DFT results

## BaCaPd4Si4 (P4/mmm, No. 123)
r2SCAN meta-GGA results
calculated density: 6.09 g cm⁻³
ΔE vs. competing phases: 48 meV per atom
cohesion energy: 4.66 eV atom⁻¹
density of states at the Fermi level: 0.48 per eV per atom

## La2Mo2O7 (Pnnm, No. 58)
r2SCAN+U results
calculated density: 6.56 g cm⁻³
ΔE vs. competing phases: 67 meV per atom

## IrF3 (R-3c, No. 167)
r2SCAN+rVV10 results
calculated density: 8.78 g cm⁻³
ΔE vs. competing phases: -52 meV per atom
cohesion energy: 4.11 eV atom⁻¹

## NaHfW3Si8N16 (P-6m2, No. 187)
r2SCAN meta-GGA results
calculated density: 5.98 g cm⁻³
ΔE vs. competing phases: 69 meV per atom
cohesion energy: 6.13 eV atom⁻¹
density of states at the Fermi level: 0.17 per eV per atom